Simulation summary

crystal, system, functional, remark, "energy cost of removal at the easiest site found, with any ligands abstracted from the surface [eV]"
initially bare 4H-SiC(11-20) after adsorption of 14.9 Cl per nm², "removal of one surface atom as SiCl3(g), 1.07 nm² surface cell", HSE06//r²SCAN+rVV10, "not checked against measurements; a rebuilt layer, which a real surface needn't reach; an upper bound", 4.68
"H-terminated Ge(110) surface, one H atop each top Ge atom, after Cl substitution of 8.8 H nm⁻²", "removal of one surface atom as GeCl4(g), 1.36 nm² surface cell", RPBE//r²SCAN+rVV10, not checked against measurements; an upper bound, -0.87
"Cl adsorbed on clean Au(111), coverage 4.6 nm⁻²", "removal of one surface atom as AuCl3(g), 0.87 nm² surface cell", r²SCAN+rVV10, not checked against measurements; an upper bound, 4.81
"initially bare Cu2O(111), after replacing 7.3 O per nm² by 2 Cl each", "removal of one surface atom as CuCl(g), 1.24 nm² cell", HSE06//r²SCAN+rVV10, "not checked against measurements; a rebuilt layer, which a real surface needn't reach; an upper bound", 1.86
"initially bare tetragonal SrTiO3(001), TiO2-ended, after adsorbing 7.4 HCl per nm²", "removal of one surface atom as H2O(g), 1.21 nm² cell", rev-vdW-DF2//r²SCAN+rVV10, "not checked against measurements; a rebuilt layer, which a real surface needn't reach; an upper bound", 1.78
"S-covered Si(100) at 13.5 S atoms/nm², starting from the clean p(2×2) buckled-dimer surface", "removal of one surface atom as Si(g), 1.18 nm² surface cell", RPBE//r²SCAN+rVV10, "not checked against measurements; a rebuilt layer, which a real surface needn't reach; an upper bound", 6.77
"initially bare α-Al2O3(1-102), after adsorbing 1.6 HBr per nm²", "removal of one surface atom as H2O(g), 1.22 nm² cell", rev-vdW-DF2//r²SCAN+rVV10, not checked against measurements; an upper bound, 2.75
initially clean amorphous HfO2 after adsorption of 7.5 HCl/nm², "removal of one surface atom as H2O(g), 1.20 nm² surface cell", RPBE//r²SCAN+rVV10, "not checked against measurements; a rebuilt layer, which a real surface needn't reach; an upper bound; one patch of a glass that a learned potential made", 0.32
"initially bare Nb(110), after adsorbing 4.3 Br per nm²", "removal of one surface atom as NbBr3(g), 0.92 nm² cell", rev-vdW-DF2//r²SCAN+rVV10, not checked against measurements; an upper bound, 9.03
"N adsorbed on clean Rh(100), coverage 10.5 nm⁻²", "removal of one surface atom as Rh(g), 1.15 nm² surface cell", RPBE//r²SCAN+rVV10, "not checked against measurements; a rebuilt layer, which a real surface needn't reach; an upper bound; r2SCAN+rVV10's magnetism here may be an artefact", 5.63